Computed values

rev-vdW-DF2 gives W2SSeTe2 (P3m1) (+3% biaxial strain in (0001), no Poisson relaxation) a lowest zone-center optical phonon frequency (negative if imaginary) of 20.14 1/cm. GLLB-SC gives CaCdAsI (Pmm2) (+1% uniaxial strain along [001]) a calculated direct gap Eg,dir of 2.466 eV.